formula, symmetry, case, theory, remark, result
CoPTe, Pmn2₁, -, GGA-PBEsol, -, density of states N(E) averaged over approximately EF ± 0.4 eV 0.288 states/eV per atom
tantalum nickel germanide TaNiGe, Pnma, -, r2SCAN+rVV10, -, density of states N(E) averaged over approximately EF ± 0.4 eV 0.518 states/eV per atom
AsN₂SZr₄, P6̄m2, "neutral Sᵢ center, 32-atom cell", r²SCAN, -, density of states N(E) averaged over approximately EF ± 0.4 eV 0.378 states/eV per atom
Ru-Sn compound RuSn₂, I4/mcm, "W_{Sn} center, 25% W", r²SCAN, -, density of states N(E) averaged over approximately EF ± 0.4 eV 0.550 states/eV per atom
platinum telluride PtTe, R3̄m, "Cr_{Pt} center, 1 in 14", optB88-vdW, -, density of states N(E) averaged over approximately EF ± 0.4 eV 0.504 states/eV per atom; spin polarisation of the electronic states near the Fermi level 1.99 %; cell spin magnetic moment 2.749 μB; largest atomic spin magnetic moment 2.861 μB
iridium oxide IrO₂, P4₂/mnm, "Sc_{Ir} center, 1 in 8", HSE, -, density of states N(E) averaged over approximately EF ± 0.4 eV 0.353 states/eV per atom
barium strontium platinum boride Ba₂SrPt₇B₂, C2/m, "neutral V_{Ba} center, 36-atom cell", HSE, -, density of states N(E) averaged over approximately EF ± 0.4 eV 0.211 states/eV per atom
Ni-Cu-Al compound Ni₂CuAl, R3̄m, "Ag_{Ni} center (next to 3 Al and 9 Ni), 25% Ag", GGA-PBEsol, -, density of states N(E) averaged over approximately EF ± 0.4 eV 0.924 states/eV per atom; spin polarisation of the electronic states near the Fermi level -17.45 %; cell spin magnetic moment 0.531 μB; largest atomic spin magnetic moment 0.297 μB
TaSi2, P3212, "Ir substituting for Ta, 1 in 9", GGA-PBEsol, -, density of states N(E) averaged over approximately EF ± 0.4 eV 0.279 states/eV per atom
Mg-Pt-Au compound Mg₆Pt₅Au, P2/m, -, HSE, -, density of states N(E) averaged over approximately EF ± 0.4 eV 0.194 states/eV per atom
Sr2AgGa3, Fmmm, "Al substituting for Ga (site 1 of 2), 1 in 18", GGA-PBEsol, -, density of states N(E) averaged over approximately EF ± 0.4 eV 0.596 states/eV per atom
Au-Ag-In compound Au₃Ag₃In₂, P3m1, "neutral Ag_{In} center (next to 3 Ag and 6 In), 32-atom cell", HSE, -, density of states N(E) averaged over approximately EF ± 0.4 eV 0.258 states/eV per atom
Sc-Ru-Au compound Sc₅RuAu₄, P4/mmm, "Lu_{Sc} center (site 1 of 3), 10% Lu", HSE12, -, density of states N(E) averaged over approximately EF ± 0.4 eV 0.431 states/eV per atom
GaSbTe₃, P1̄, -, rVV10, -, density of states N(E) averaged over approximately EF ± 0.4 eV 0.233 states/eV per atom
Au4In3Sb3, P3m1, "neutral Au vacancy (site 4 of 4), 30-atom cell", GGA-PBEsol, -, density of states N(E) averaged over approximately EF ± 0.4 eV 0.373 states/eV per atom
ScAsTe, P4/nmm, "Ge substituting for As, 1 in 8", HSE, -, density of states N(E) averaged over approximately EF ± 0.4 eV 0.246 states/eV per atom
scandium zinc silicide Sc₂Zn₃Si, Fmmm, "neutral V_{Zn} center (site 1 of 2), 36-atom cell", vdW-DF2, -, density of states N(E) averaged over approximately EF ± 0.4 eV 0.571 states/eV per atom
Co-Ni-Cu compound Co₂NiCu, P3m1, "neutral Ni_{Cu} center, 36-atom cell", SCAN+rVV10, -, density of states N(E) averaged over approximately EF ± 0.4 eV 0.711 states/eV per atom; spin polarisation of the electronic states near the Fermi level -56.69 %; cell spin magnetic moment 38.43 μB; largest atomic spin magnetic moment 1.836 μB
Sr-Pt-In compound SrPt₂In₃, Cmcm, -, GGA-PBEsol, -, density of states N(E) averaged over approximately EF ± 0.4 eV 0.347 states/eV per atom; G_VRH 32.92 GPa; Young's modulus (Voigt–Reuss–Hill average) 86.91 GPa; Voigt-Reuss-Hill Poisson ratio ν_VRH 0.320; longitudinal sound speed in the polycrystalline material 3.458 km s⁻¹; polycrystalline shear wave velocity 1.780 km s⁻¹
indium gallium antimonide InGaSb₂, C222, "Sn_{In} center (site 2 of 2), 1 in 9", WC, "doubtful: the cells may differ in a second way, such as a distortion that only some of them made, so their differences needn't come from the stated change", density of states N(E) averaged over approximately EF ± 0.4 eV 0.434 states/eV per atom
barium nickel tin antimonide BaNi₂SnSb, P4/nmm, "Mg_{Sn} center, 25% Mg", SCAN+rVV10, -, density of states N(E) averaged over approximately EF ± 0.4 eV 0.729 states/eV per atom
PtAgF6, R-3, "Cl substituting for F, 1 in 24", rev-vdW-DF2, -, density of states N(E) averaged over approximately EF ± 0.4 eV 0.708 states/eV per atom
titanium tantalum niobium carbide Ti₂TaNbC₄, R3̄m, "neutral Ti_{Ta} center, 32-atom cell", BEEF-vdW, -, density of states N(E) averaged over approximately EF ± 0.4 eV 0.304 states/eV per atom
rocksalt SSc, Fm3̄m, "Ba_{Sc} center, 1 in 16", r²SCAN, -, density of states N(E) averaged over approximately EF ± 0.4 eV 0.515 states/eV per atom